Simulation summary

## zinc selenide, Co interstitial
DFT-HSE06 results
distance from the Co atom to its nearest neighbour, Se (charge +2): 2.43 Å
distance from the Co atom to its nearest neighbour, Zn (charge +1): 2.59 Å